Computed values

Crystal, Space group, Method, Result
orthorhombic Cs4RbTh10Ga24 intermetallic, "Pmm2, orthorhombic", "r2SCAN+rVV10, for its lowest face", surface energy 0.13 J/m²
cubic Ba4Bi3 intermetallic, "I-43d, cubic", "r2SCAN+rVV10, for its lowest face", surface energy 0.51 J/m²; ionisation energy of the face 2.57 eV
BaHf12C3N12, C2/m, "r2SCAN, for its lowest face", surface energy 0.65 J/m²; work function 1.21 eV
orthorhombic BaGeC, "Cmcm, orthorhombic", "r2SCAN, for its lowest face", surface energy 0.26 J/m²; work function 2.52 eV
tetragonal KNaSr3Ir8Si8, "I4mm, tetragonal", "r2SCAN+rVV10, for its lowest face", surface energy 0.24 J/m²; work function 2.20 eV
rhombohedral TiTa2N4 (titanium tantalum nitride), "R-3m, rhombohedral", "r2SCAN, for its lowest face", surface energy 0.97 J/m²; work function 6.60 eV
rhombohedral LiV6O7 (lithium vanadium oxide), "R-3, rhombohedral", "r2SCAN, for its lowest face", surface energy 1.31 J/m²; work function 1.85 eV
cubic NaGa3Te5 (sodium gallium telluride), "P213, cubic", "r2SCAN+rVV10, for its lowest face", surface energy 0.32 J/m²
Co2Pt9, P-3m1, "r2SCAN, for its lowest face", surface energy 0.98 J/m²; work function 4.98 eV
cubic BaBe13 intermetallic, "Fm-3c, cubic", "r2SCAN, for its lowest face", surface energy 1.32 J/m²; work function 2.59 eV
orthorhombic CrSiTeO8, "C2221, orthorhombic", "r2SCAN, for its lowest face", surface energy 0.03 J/m²; ionisation energy of the face 9.10 eV
CaSb2O4, P42/mbc, "r2SCAN, for its lowest face", surface energy 0.38 J/m²; ionisation energy of the face 5.88 eV